La$_5$S$_6$Y [C2/m] by r²SCAN → states at the Fermi level per eV per atom of its element (La 5d) 0.86, states at the Fermi level per eV per atom of its element (La 4f) 0.22, states at the Fermi level per eV per atom of its element (Y 4d) 0.77, states at the Fermi level per eV per atom of its element (S 3p) 0.068
Ba$_3$InSr [Pmma] by r²SCAN → states at the Fermi level per eV per atom of its element (Ba 5d) 0.48, states at the Fermi level per eV per atom of its element (Sr 4d) 0.42, states at the Fermi level per eV per atom of its element (In 5s) 0.022, states at the Fermi level per eV per atom of its element (In 5p) 0.66
Au$_2$Ga$_3$Y [C2/m] by r²SCAN → states at the Fermi level per eV per atom of its element (Y 4d) 0.62, states at the Fermi level per eV per atom of its element (Au 5d) 0.082, states at the Fermi level per eV per atom of its element (Ga 4s) 0.055, states at the Fermi level per eV per atom of its element (Ga 4p) 0.30
Al$_3$NiPdRhZr$_3$ [P$\bar{6}$] by r²SCAN → states at the Fermi level per eV per atom of its element (Zr 4d) 0.52, states at the Fermi level per eV per atom of its element (Ni 3d) 0.28, states at the Fermi level per eV per atom of its element (Rh 4d) 0.27, states at the Fermi level per eV per atom of its element (Pd 4d) 0.15, states at the Fermi level per eV per atom of its element (Al 3p) 0.26
ScGa2Si [P4/mmm] by r²SCAN → states at the Fermi level per eV per atom of its element (Sc 3d) 0.40, states at the Fermi level per eV per atom of its element (Ga 4s) 0.073, states at the Fermi level per eV per atom of its element (Ga 4p) 0.22, states at the Fermi level per eV per atom of its element (Si 3p) 0.22
HfMgPdZn [F$\bar{4}$3m] by r²SCAN → states at the Fermi level per eV per atom of its element (Hf 5d) 1.22, states at the Fermi level per eV per atom of its element (Pd 4d) 0.20, states at the Fermi level per eV per atom of its element (Zn 3d) 0.019
Al$_3$BaCu$_2$ [Cmcm] by r²SCAN → states at the Fermi level per eV per atom of its element (Ba 5d) 0.34, states at the Fermi level per eV per atom of its element (Cu 3d) 0.058, states at the Fermi level per eV per atom of its element (Al 3p) 0.22
Pd$_6$ScSn [P4/mmm] by r²SCAN → states at the Fermi level per eV per atom of its element (Sc 3d) 0.23, states at the Fermi level per eV per atom of its element (Pd 4d) 0.18, states at the Fermi level per eV per atom of its element (Sn 5s) 0.024, states at the Fermi level per eV per atom of its element (Sn 5p) 0.23
Au$_2$GaMg$_3$ [P4/mmm] by r²SCAN → states at the Fermi level per eV per atom of its element (Au 5d) 0.047, states at the Fermi level per eV per atom of its element (Ga 4s) 0.090, states at the Fermi level per eV per atom of its element (Ga 4p) 0.41
LaCo2GaC [Cmcm] by r²SCAN → states at the Fermi level per eV per atom of its element (La 5d) 0.41, states at the Fermi level per eV per atom of its element (La 4f) 0.060, states at the Fermi level per eV per atom of its element (Co 3d) 0.99, states at the Fermi level per eV per atom of its element (Ga 4s) 0.020, states at the Fermi level per eV per atom of its element (Ga 4p) 0.24, states at the Fermi level per eV per atom of its element (C 2p) 0.24
Ir$_3$Rh$_2$W$_3$ [Immm] by r²SCAN → states at the Fermi level per eV per atom of its element (W 5d) 0.62, states at the Fermi level per eV per atom of its element (Rh 4d) 0.43, states at the Fermi level per eV per atom of its element (Ir 5d) 0.43
tetragonal Mn3Ge [I4/mmm] by r²SCAN → states at the Fermi level per eV per atom of its element (Mn 3d) 0.55, states at the Fermi level per eV per atom of its element (Ge 4s) 0.005, states at the Fermi level per eV per atom of its element (Ge 4p) 0.12
GaNTi$_3$ [Pm$\bar{3}$m] by r²SCAN → states at the Fermi level per eV per atom of its element (Ti 3d) 1.25, states at the Fermi level per eV per atom of its element (Ga 4s) 0.004, states at the Fermi level per eV per atom of its element (Ga 4p) 0.083, states at the Fermi level per eV per atom of its element (N 2p) 0.085
DyGePd [Imm2] by r²SCAN → states at the Fermi level per eV per atom of its element (Dy 5d) 0.41, states at the Fermi level per eV per atom of its element (Pd 4d) 0.21, states at the Fermi level per eV per atom of its element (Ge 4s) 0.016, states at the Fermi level per eV per atom of its element (Ge 4p) 0.39
Al$_2$Au$_8$Cr [C2/m] by r²SCAN → states at the Fermi level per eV per atom of its element (Cr 3d) 0.57, states at the Fermi level per eV per atom of its element (Au 5d) 0.078, states at the Fermi level per eV per atom of its element (Al 3p) 0.32
CeO$_4$Pu$_2$ [Fd$\bar{3}$m] by r²SCAN+U → states at the Fermi level per eV per atom of its element (Ce 5d) 0.28, states at the Fermi level per eV per atom of its element (Ce 4f) 0.44, states at the Fermi level per eV per atom of its element (Pu 6d) 0.33, states at the Fermi level per eV per atom of its element (Pu 5f) 0.85, states at the Fermi level per eV per atom of its element (O 2p) 0.023
Sc5PdZn4 [P4/mmm] by r²SCAN → states at the Fermi level per eV per atom of its element (Sc 3d) 1.02, states at the Fermi level per eV per atom of its element (Pd 4d) 0.15, states at the Fermi level per eV per atom of its element (Zn 3d) 0.019
Nb$_6$Rh$_2$Ti [C2/m] by r²SCAN → states at the Fermi level per eV per atom of its element (Ti 3d) 0.74, states at the Fermi level per eV per atom of its element (Nb 4d) 0.54, states at the Fermi level per eV per atom of its element (Rh 4d) 0.36
PdS$_4$Se$_2$Ta$_2$ [C2/m] by r²SCAN+rVV10 → states at the Fermi level per eV per atom of its element (Pd 4d) 0.061, states at the Fermi level per eV per atom of its element (Ta 5d) 0.38, states at the Fermi level per eV per atom of its element (Se 4p) 0.11, states at the Fermi level per eV per atom of its element (S 3p) 0.052
Ba2Ag3AlGe4 [P-4m2] by r²SCAN → states at the Fermi level per eV per atom of its element (Ba 5d) 0.35, states at the Fermi level per eV per atom of its element (Ag 4d) 0.10, states at the Fermi level per eV per atom of its element (Al 3p) 0.087, states at the Fermi level per eV per atom of its element (Ge 4s) 0.033, states at the Fermi level per eV per atom of its element (Ge 4p) 0.54
MnPt$_6$Ti [P4/mmm] by r²SCAN → states at the Fermi level per eV per atom of its element (Ti 3d) 0.31, states at the Fermi level per eV per atom of its element (Mn 3d) 0.19, states at the Fermi level per eV per atom of its element (Pt 5d) 0.72
KPTc [P4/nmm] by r²SCAN+rVV10 → states at the Fermi level per eV per atom of its element (Tc 4d) 1.46, states at the Fermi level per eV per atom of its element (P 3p) 0.20
Ge$_2$Ir$_3$Sr [P6/mmm] by r²SCAN → states at the Fermi level per eV per atom of its element (Sr 4d) 0.17, states at the Fermi level per eV per atom of its element (Ir 5d) 0.45, states at the Fermi level per eV per atom of its element (Ge 4s) 0.040, states at the Fermi level per eV per atom of its element (Ge 4p) 0.25
CuTe$_3$Y$_4$ [Cmmm] by r²SCAN+rVV10 → states at the Fermi level per eV per atom of its element (Y 4d) 1.09, states at the Fermi level per eV per atom of its element (Cu 3d) 0.090, states at the Fermi level per eV per atom of its element (Te 5s) 0.005, states at the Fermi level per eV per atom of its element (Te 5p) 0.11